Computed values

F6 In1 Ru1 in C2/m, no. 12 was studied in r²SCAN+rVV10 shifted to the HSE06 gap, where its nb(589 nm) equals 1.58, its refractive index n at 38° from [100] (λ = 589 nm) equals 1.66 and its refractive index at 589 nm at 51° to the c axis equals 1.74.
Li2 Sb1 Se4 Tb1 in P2/m, no. 10 was studied in r²SCAN shifted to the HSE06 gap, where its refractive index n at 7° from [100] (λ = 589 nm) equals 3.33, its nb(589 nm) equals 3.67 and its n (λ = 589 nm, E nearly ⊥ ab) equals 3.76.
Br2 Ce2 Cl3 in C2/m, no. 12 was studied in r²SCAN+U shifted to the HSE06 gap, where its refractive index at 589 nm at 55° to the c axis equals 1.49, its refractive index n at 33° from [100] (λ = 589 nm) equals 2.00 and its principal refractive index at 589 nm approximately along b* equals 2.21.
Within r²SCAN shifted to the HSE06 gap, As1 Li1 Se2 in P1, no. 1 is found to have a refractive index at 589 nm in a direction 30° from the b axis of 3.64, a refractive index n at 17° from [100] (λ = 589 nm) of 3.96 and a refractive index at 589 nm at 23° to the c axis of 4.19.